First-principles data

crystal	space group	case	theory	remark	k_stretch(Al–Si) for the nearest Si [eV/Å²]	bond-stretching force constant between aluminum and each of its 2nd to 3rd closest silicon atoms [eV/Å²]	spring constant along the line from aluminum to the 4th closest silicon atom [eV/Å²]
4H-carborundum	P6₃mc, #186	aluminum substituting for carbon, 4H polytype, hexagonal (h) C site, charge +1, 2 unpaired electrons	DFT (PBEsol)	its small supercell probably lowers the symmetry; from a small supercell, whose images affect the defect strongly; sensitive to a small gap between the defect's levels	14.8	11.1	11.9